(010) B4 Ba1 Bi2 O10 surface (space group P2_1/c), a half-occupied layer of O termination above O, BaBO2, B, BO, Bi, O, Bi, BO, 2 O, 2 O, BO, Bi, O, Bi, BO, B, BaBO2, O and 4 O, from the bulk band edges by r²SCAN => IP 6.48 eV